formula & space group & functional & formation energy from the elements [eV atom⁻¹] \\
\hline
C₁₄H₁₁ClN₂O₄S & P2₁ & r²SCAN+rVV10 & -0.25 \\
C12H6O4·2H2O & P-1 & r²SCAN+rVV10 & -0.35 \\
K₂B₁₂F₁₂ & C2/c & r²SCAN & -2.01 \\
ScCo2Al & P4/mmm & r²SCAN & -0.36 \\
Ca6Ni2Bi & Immm & r²SCAN & -0.30 \\
neodymium iridium phosphide (NdIrP) & I4₁md & r²SCAN & -1.29 \\
yttrium cobalt germanide (YCoGe) & Pnma & r²SCAN & -0.63 \\
KCa(NH₂)₃ & P2₁/c & r²SCAN & -0.59 \\
Co3InN & Pm-3m & r²SCAN & 0.00 \\
strontium palladium antimonide (Sr₂PdSb) & P2₁/m & r²SCAN+rVV10 & -0.89 \\
tin telluride (Sn₅Te₆) & C2/m & r²SCAN+rVV10 & -0.25 \\
Zr2GaAl5 & Pbam & r²SCAN & -0.50 \\
cobalt indium tantalum sulfide (CoInTaS₃) & P2₁/m & r²SCAN & -0.78 \\
sodium lithium titanium sulfide (NaLiTiS₃) & P2₁/m & r²SCAN & -1.51 \\
PuMgAsN & R-3m & r²SCAN & -1.10 \\
NaAg₂SbCl₆ & R3 & r²SCAN+rVV10 & -1.10 \\